{"compound": "monoclinic HfO2", "space_group": "P21/c", "system": "+2.4% biaxial strain in the (001) plane", "method": "DFT-PBEsol", "remark": "doubtful", "hole conductivity effective mass (directional harmonic mean) [m₀]": 2.505}